DFT results

Within transition-state theory on ωB97M-V//r2SCAN+rVV10, the reaction O-H* + HfCl4 → O-HfCl3* + HCl at a full inhibitor layer of (dimethylamino)trimethylsilane (bound by SiMe3(NMe2) + H* → SiC3H9* + C2H7N; 2.0 per nm²), less one molecule per cell, on β-Si3N4(0001) slab carrying 6.0 OH and 6.0 NH surface groups per nm² (1.50 nm² slab cell, gas phase at 10 Pa) (remark: not checked against measurements; from a constrained structure, not a true saddle; the slab has a lower form; with estimated vibrations) is found to have a common logarithm of the net per-site reaction rate in s⁻¹ at 150 °C, competition from other reactions ignored of -6.0, a common logarithm of the net per-site reaction rate in s⁻¹ at 250 °C, competition from other reactions ignored of -2.4 and a common logarithm of the net per-site reaction rate in s⁻¹ at 350 °C, competition from other reactions ignored of 0.1.
Within transition-state theory on r2SCAN+rVV10, the reaction HfCl4 → HfCl3* + Cl* at a full inhibitor layer of bis(dimethylamino)dimethylsilane (bound by SiMe2(NMe2)2 → SiC4H12N* + C2H6N*; 1.3 per nm²) on W(110) (clean surface) (1.48 nm² slab cell, gas phase at 10 Pa) (remark: not checked against measurements; from a constrained structure, not a true saddle; the inhibitors move aside, over an unknown barrier; the product can fall back, so it assumes a further step that takes 1 s; the top may be a constrained point on the way into the layer; with estimated vibrations) is found to have a common logarithm of the net per-site reaction rate in s⁻¹ at 150 °C, competition from other reactions ignored of 0.6, a common logarithm of the net per-site reaction rate in s⁻¹ at 250 °C, competition from other reactions ignored of -2.1 and a common logarithm of the net per-site reaction rate in s⁻¹ at 350 °C, competition from other reactions ignored of -4.0.
Within transition-state theory on optB88-vdW//r2SCAN+rVV10, the reaction Ru(cymene)(chd) → Ru(cymene)* + chd* (Ru(cymene)(chd) = (1,3-cyclohexadiene)(p-cymene)ruthenium) at a full inhibitor layer of acetic acid (bound by AcOH → C2H3O2* + ½ H2; 7.6 per nm²), less one molecule per cell, on Ru(0001) (clean surface) (1.57 nm² slab cell, gas phase at 10 Pa) (remark: not checked against measurements; a surface atom is drawn up, over an unknown barrier; from a constrained structure, not a true saddle; its electronic state is in doubt; the final products' energy is unknown; with estimated vibrations) is found to have a common logarithm of the net per-site reaction rate in s⁻¹ at 150 °C, competition from other reactions ignored of -76.6, a common logarithm of the net per-site reaction rate in s⁻¹ at 250 °C, competition from other reactions ignored of -62.5 and a common logarithm of the net per-site reaction rate in s⁻¹ at 350 °C, competition from other reactions ignored of -52.9.
The reaction [C4H9S]* + HfCl4 → Cl* + [C4H9S]HfCl3 at a full inhibitor layer of butanethiol (bound by BuSH → C4H9S* + ½ H2; 5.6 per nm²), less one molecule per cell, on bare TiN(100) (1.78 nm² cell, gas at 10 Pa) was studied in transition-state theory on r2SCAN+rVV10 (remark: not checked against measurements; from a constrained structure, not a true saddle; in the adsorbed product the ligand only bridges to the surface; other bonds change too; the constraint may raise the top; the products lie above the transition state; the reference layer relaxed to a lower form; the separated products may be too high; with estimated vibrations), where its common logarithm of the net per-site reaction rate in s⁻¹ at 150 °C, competition from other reactions ignored equals -8.1, its common logarithm of the net per-site reaction rate in s⁻¹ at 250 °C, competition from other reactions ignored equals -6.8 and its common logarithm of the net per-site reaction rate in s⁻¹ at 350 °C, competition from other reactions ignored equals -5.8.
The reaction [C2H5O]* + MoO2Cl2 → Cl* + [C2H5O]MoO2Cl at a full inhibitor layer of ethanol (bound by EtOH + OH* → C2H5O* + H2O; 4.7 per nm²) on a-Ta2O5 with a surface OH coverage of 4.7 per nm² (1.27 nm² slab cell, gas phase at 10 Pa) was studied in transition-state theory on optB88-vdW//r2SCAN+rVV10 (remark: not checked against measurements; from a constrained structure, not a true saddle; one patch of a glass that a learned potential made; the adsorbed product is only the whole precursor, with a bridging ligand; the products lie above the transition state; the slab has a lower form; with estimated vibrations), where its common logarithm of the net per-site reaction rate in s⁻¹ at 250 °C, competition from other reactions ignored equals 3.6, its common logarithm of the net per-site reaction rate in s⁻¹ at 400 °C, competition from other reactions ignored equals 2.9 and its common logarithm of the net per-site reaction rate in s⁻¹ at 550 °C, competition from other reactions ignored equals 2.1.
Within transition-state theory on rev-vdW-DF2//r2SCAN+rVV10, the reaction O-H* + WF6 → O-WF5* + HF at a full inhibitor layer of bis(dimethylamino)dimethylsilane (bound by SiMe2(NMe2)2 + H* → SiC4H12N* + C2H7N; 1.8 per nm²), less one molecule per cell, on a-Al2O3 with a surface OH coverage of 7.2 per nm² (1.11 nm² slab cell, gas phase at 10 Pa) (remark: not checked against measurements; one patch of a glass that a learned potential made; other bonds change too; the slab has a lower form; with estimated vibrations) is found to have a common logarithm of the net per-site reaction rate in s⁻¹ at 250 °C, competition from other reactions ignored of 0.3, a common logarithm of the net per-site reaction rate in s⁻¹ at 400 °C, competition from other reactions ignored of 0.1 and a common logarithm of the net per-site reaction rate in s⁻¹ at 550 °C, competition from other reactions ignored of 0.0.
The reaction Ru(dmbd)(CO)3 → Ru(dmbd)(CO)2* + CO* (Ru(dmbd)(CO)3 = tricarbonyl(2,3-dimethylbutadiene)ruthenium) on bare Pt(111) (1.07 nm² cell, gas at 10 Pa) was studied in transition-state theory on r2SCAN+rVV10 (remark: this method missed its lab check on sticking probabilities; its electronic state is in doubt; the adsorbed molecule has a nearly broken bond), where its common logarithm of the net per-site reaction rate in s⁻¹ at 150 °C, competition from other reactions ignored equals 4.2, its common logarithm of the net per-site reaction rate in s⁻¹ at 250 °C, competition from other reactions ignored equals 4.1, its common logarithm of the net per-site reaction rate in s⁻¹ at 350 °C, competition from other reactions ignored equals 4.1 and its common logarithm of the net per-site reaction rate in s⁻¹ at 450 °C, competition from other reactions ignored equals 4.1.
The reaction Ru(tmm)(CO)3 → Ru(tmm)(CO)2* + CO* (Ru(tmm)(CO)3 = tricarbonyl(trimethylenemethane)ruthenium) at a full inhibitor layer of aniline (bound by aniline → C6H6N* + ½ H2; 5.4 per nm²), less one molecule per cell, on Cu(111) (clean surface) (1.48 nm² slab cell, gas phase at 10 Pa) was studied in transition-state theory on rev-vdW-DF2//r2SCAN+rVV10 (remark: not checked against measurements; a surface atom is drawn up, over an unknown barrier; from a constrained structure, not a true saddle; the final products' energy is unknown; with estimated vibrations), where its common logarithm of the net per-site reaction rate in s⁻¹ at 150 °C, competition from other reactions ignored equals -33.4, its common logarithm of the net per-site reaction rate in s⁻¹ at 250 °C, competition from other reactions ignored equals -27.1 and its common logarithm of the net per-site reaction rate in s⁻¹ at 350 °C, competition from other reactions ignored equals -22.8.